According to RPBE//rev-vdW-DF2, Co(iPr-dad)2 adsorbed on Co/Si-terminated CoSi(100) precovered with 2.6 CH3 per nm² (1.56 nm² cell, iPr-dad: 1,4-diisopropyl-1,4-diazabutadiene) (remark: the same calculation in rev-vdW-DF2 missed its lab check on clean surfaces; the program warned about an electronic state) has an E_ads (negative if bound) of 0.98 eV and a ΔE_ads relative to the clean surface (positive = weaker adsorption) of 0.22 eV.